First-principles data

Task: estimate the AM05 result for NbPt$_3$ intermetallic in Pm$\bar{3}$m (-0.75% [001] uniaxial strain).
Answer: electronic density of states near the Fermi level (within about 0.2 eV) 1.384 states/eV per atom and average Fermi velocity 2.470 10⁵ m/s

Q: What does MS2 give for L12 PdCu3 in Pm-3m (-1% uniaxial strain along [111])?
A: The electronic density of states near the Fermi level (within about 0.2 eV) is 0.384 states/eV per atom and the average Fermi velocity is 6.772 10⁵ m/s.

Task: estimate the PBEsol result for ordered HgSi$_{0.25}$Ge$_{0.75}$ in Pmm2.
Answer: electronic density of states near the Fermi level (within about 0.2 eV) 0.502 states/eV per atom

Q: What does SG4 give for CN$_4$Ta$_3$W$_2$ in P3m1?
A: The electronic density of states near the Fermi level (within about 0.2 eV) is 0.233 states/eV per atom.

Task: estimate the r2SCAN-L result for BaMoSe$_3$ (barium molybdenum selenide) in Pm$\bar{3}$m.
Answer: electronic density of states near the Fermi level (within about 0.2 eV) 0.757 states/eV per atom

Q: What does r2SCAN give for Hf3Ta3GeSi2 in P-62m?
A: The electronic density of states near the Fermi level (within about 0.2 eV) is 0.851 states/eV per atom.

Q: What does BEEF-vdW give for MoCo$_2$PtSi$_5$ (molybdenum cobalt platinum silicide) in Cm?
A: The electronic density of states near the Fermi level (within about 0.2 eV) is 0.168 states/eV per atom.

Q: What does LDA give for Hf$_5$AgIn$_4$ intermetallic in P4/mmm?
A: The electronic density of states near the Fermi level (within about 0.2 eV) is 0.629 states/eV per atom.